DFT results

DFT-PBE run on vanadium tin sulfide VSnS4 (C2/m, #12) finished: magnetic moment = 0.14 μB/atom